Task: estimate the r2SCAN result for tetragonal WO3 (P4/ncc, #130).
Answer: conduction-band density-of-states effective mass 1.5 m0, effective density of states for electrons at room temperature 4.6e+19 cm⁻³, energy separation to the next conduction band 0.00 eV, effective mass of holes 2.5 m0, effective hole mass for density of states calculations 12 m0 and valence band effective density of states Nv at room temperature 1e+21 cm⁻³

Q: What does r2SCAN give for LiMgScF6 (P42nm)?
A: The per-atom electron population of the occupied Sc(3d) states is 1.0, the normalized first moment of the occupied Sc 3d projected density of states about the VBM is -2.17 eV, the per-atom electron population of the occupied F(2p) states is 5.7 and the normalized first moment of the occupied F 2p projected density of states about the VBM is -1.45 eV.

Task: estimate the r2SCAN result for Hf2Co2Zn (Immm, #71).
Answer: size of the spin moment per cobalt atom with spin-orbit interaction included 0.84 μ_B

Task: estimate the r2SCAN result for Zr2ON2 (P1, #1).
Answer: nearest-neighbour bond length d(Zr–N) 2.08 Å and nearest-neighbour bond length d(Zr–O) 2.11 Å